{"formula": "α-cristobalite SiO2(101) with 4.9 Q3 silanols (single Si-OH) per nm²", "case": "reaction O-Sb(NMe2)2* + H2S → O-Sb(NMe2)(SH)* + HNMe2 (co-reactant's ligand exchange; following O-H* + Sb(NMe2)3 → O-Sb(NMe2)2* + HNMe2; the grafted Sb is bonded to one O of the surface), in-plane supercell area 1.63 nm²", "xc": "r2SCAN+rVV10", "d(H–N) at the TS (bond formed) [Å]": 1.52, "d(Sb–S) at the TS (bond formed) [Å]": 3.21, "d(S–H) at the TS (bond cleaved) [Å]": 1.50, "d(Sb–N) at the TS (bond cleaved) [Å]": 2.11, "lower bound on the imaginary vibrational wavenumber of the transition state [cm^-1]": 298}